First-principles data

crystal, symmetry, theory, result
Ag2Mn3Cl8, R-3m, HSE06 hybrid DFT, "calculated smallest direct band-gap energy Eg,dir 4.33 eV"
Sr2PdSn3, Cm, r2SCAN meta-GGA, mean atoms-in-molecules (AIM) charge on Sr 1.34 e; mean atoms-in-molecules (AIM) charge on Pd -1.02 e; mean atoms-in-molecules (AIM) charge on Sn -0.55 e
Pu2O3, P-3m1, r2SCAN meta-GGA, net magnetization 2.00 μ_B/atom
cubic Ce6GeMg23, Fm-3m, r2SCAN meta-GGA, mean atoms-in-molecules (AIM) charge on Ce 1.09 e; mean atoms-in-molecules (AIM) charge on Mg -0.20 e; mean atoms-in-molecules (AIM) charge on Ge -1.89 e
orthorhombic MoPtRhTa, Pmmm, r2SCAN meta-GGA, Ta 5d orbital occupancy per atom 3.9; centroid of the occupied Ta 5d PDOS (EF = 0) -2.91 eV; Mo 4d orbital occupancy per atom 5.3; centroid of the occupied Mo 4d PDOS (EF = 0) -2.58 eV; Rh 4d orbital occupancy per atom 8.2; centroid of the occupied Rh 4d PDOS (EF = 0) -3.13 eV
orthorhombic Al8Ca3, Immm, r2SCAN meta-GGA, reflection dip wavelength λ_dip 610 nm; reflectivity at the dip wavelength 55 %
tetragonal As2La4Si, I-42d, r2SCAN+rVV10, V/N 28.0 Å³/atom
hexagonal CaGa2Ni3, P6/mmm, r2SCAN meta-GGA, Im ε_inter at ħω = 3 eV 5.4; Im ε_inter at ħω = 5 eV 6.0